At the PET-MAD-S 1.6 (machine-learned potential) level, a (1 1 1) slab of Ir3Mo (Pm-3m) (4.4 Å film) shows a surface energy of 2.52 J/m2.
At the DFT-PBEsol level, the point defect Nb_Ru in ruthenium dioxide (P42/mnm) (1 in 8) shows a substitution energy of -4.66 eV.
At the PET-OMAD-S (machine-learned potential) level, tetragonal Nb4N3 shows an energy of formation of -1.19 eV/atom.
According to SCAN, ZrTi2V2N5 (Immm) has a density of states within about 0.4 eV of the Fermi level of 0.594 states/eV per atom.